DFT results

Formula	Symmetry	System	Theory	Remark	Result
SnSe2	R-3m	at 4.5 GPa	r²SCAN+rVV10	-	lowest optical phonon at the zone centre (negative if imaginary) 114.5 cm⁻¹
In3GaSbAs3	Amm2	-	LDA	without LO-TO splitting	highest zone-center phonon frequency 238 cm⁻¹